First-principles data

SCAN+rVV10 gives Hf$_3$Mn$_2$Pd [P4/mmm, tetragonal] (+2% (110) biaxial strain) a D(E) averaged from about 0.2 eV below to about 0.2 eV above E$_F$ of 0.292 states/eV per atom.